Computed values

* HfNbSe4 in P2/m, 2D sheet, 2 layers: optB86b-vdW theoretical band gap 0.0 eV
* CdScInO4 in R3m, (11-20) face, 3.5 Å film: DFT (PBE) theoretical band gap 1.9 eV
* Pb4Te2SSe in Pmmm: WC theoretical band gap 0.0 eV
* ScIn3Te4, film, in (100) orientation,, about 8 Å thick, with S for the outermost Te: PW91 theoretical band gap 0.9 eV
* ilmenite cadmium metastannate, (11-20) face, 8.2 Å film: PBE0@PBE theoretical band gap 3.3 eV [experiment: bulk CdSnO3 (ilmenite, R-3): band gap 3.07 eV]
* BST 50/50 in P4/mmm: SCAN theoretical band gap 2.1 eV [experiment: Ba0.5Sr0.5TiO3 (alloy, Pm-3m): optical gap 3.2 eV (film, spin-coated at 8000 rpm on Si, annealed at 850 C, Tauc plot from reflectance)]
* NbW3S8 in Cm, 2D sheet, 2 layers: DFT-LDA theoretical band gap 0.0 eV
* Li2BaMgAs2O8 in P-3: HSEsol theoretical band gap 5.7 eV